Calculated properties

Compound, Symmetry, Method, Result
SiO(SeO3), #4, r2SCAN+rVV10, density 3.32 g/cm³; energy above competing phases 56 meV/atom; cohesive energy 4.97 eV/atom
ThB12 (thorium boride), #225, r2SCAN, density 5.48 g/cm³; energy above competing phases 27 meV/atom; cohesive energy 6.43 eV/atom; states at Fermi level 0.12 per eV per atom
Zn2HfTiN4, Pm, r2SCAN, density 7.55 g/cm³; energy above competing phases 33 meV/atom; cohesive energy 5.23 eV/atom
Be5O2N2, #194, r2SCAN, density 2.82 g/cm³; energy above competing phases 54 meV/atom; cohesive energy 5.75 eV/atom
ZrTi3N3 (zirconium titanium nitride), #12, r2SCAN, density 5.65 g/cm³; energy above competing phases 27 meV/atom; states at Fermi level 0.46 per eV per atom
Be2VN3 (beryllium vanadium nitride), #9, r2SCAN, density 3.52 g/cm³; cohesive energy 5.50 eV/atom
TiTaVO6, P42nm, r2SCAN, density 6.41 g/cm³; energy above competing phases 7 meV/atom; cohesive energy 6.86 eV/atom
intermetallic WMo6, #166, r2SCAN+D4, density 11.56 g/cm³; energy above competing phases 1 meV/atom; states at Fermi level 0.53 per eV per atom